DFT results

crystal, space group, case, method, remark, result
orthorhombic titanium disilicide (TiSi2), "Cmcm, orthorhombic", zinc-for-titanium substitution, r2SCAN meta-GGA, not checked against measurements, solution energy (against bulk Zn and bulk Ti) 4.34 eV
β-silicon nitride, -, "germanium-for-silicon substitution complexed with a hafnium-for-silicon substitution, charge -1, spin 1/2, about C1 symmetry, nucleus: Hf with 5 N at 2.00 to 2.66 Å, part of the defect and with the most spin", r2SCAN on HSE06 geometries, this charge is never the stable one, net spin on the atom (in its Voronoi cell) 0.364 electrons
shorted thin-film capacitor of wurtzite-structured Al0.67Sc0.33N(0001) with Ti-terminated TiN(111) as top and bottom electrodes, -, "8 cation planes thick, ordered alloy with zigzag chains of the rarer cation, rock-salt TiN strained to fit the film, abrupt single-domain model, with Mo in place of the metal of the electrode's first plane at its top interface, at the top electrode", PBEsol on r2SCAN+rVV10 geometries, the same calculation in r2SCAN+rVV10 missed its lab check; the electrode is strained by up to 5.6%; an electrode reconstructed; includes any change in the interface's bonding, change in the electron barrier on polarization switching (pointing away from the electrode minus toward it) -0.73 eV
wurtzite AlN with Ca on 8.33% of the cation sites and Ti on 8.33% of the cation sites, -, "(0001) film at -2% biaxial strain, one quasi-random Al40Ca4Ti4N48 cell, uniform polarization reversal through the layered hexagonal structure", r2SCAN+rVV10, -, mean travel of the anions relative to the cations 1.240 Å; effective charge of an anion over its travel -2.95 e